Calculated properties

DFT (PBE) gives Hf4C3N (space group Pm-3m) a N(E) within ~0.2 eV of EF of 0.179 states/eV per atom.
DFT (PBE) predicts that Fe2AlB2 MAB phase ((001) in-plane biaxial strain of -1.6%) has a distance from aluminum to the furthest atom in its first coordination sphere of 2.231 Å and a relative change in the (001) interplanar spacing of 1.294 %.